Calculated properties

Compound; Case; Functional; Remark; La 6s contribution to the orbital from which the electron is removed in vertical ionisation [%]; La 5d contribution to the orbital from which the electron is removed in vertical ionisation [%]; Fraction of the orbital vacated by vertical ionization not spanned by the occupied free-atom shells [%]; Root-mean-square orbital radius r_rms of the electron removed by vertical ionization [angstrom]
gaseous LaBr2; name: lanthanum dibromide; ωB97M-V//ωB97X-D3(BJ); -; 52; 39; 8; 2.2
gaseous La(SH); name: (sulfanyl)lanthanum; ωB97M-V//ωB97X-D3(BJ); "spin-contaminated; not a one-electron transition, so may not be a spectrum's first strong band"; 70; 24; 5; 2.3